[r²SCAN] alpha-quartz SiO2 (P3221), Hf on Si's site next to interstitial Li, charge +1, atom: Hf with 4 O at 1.90 to 1.97 Å, part of the defect: Bader charge of Hf (ground state) = 2.59 e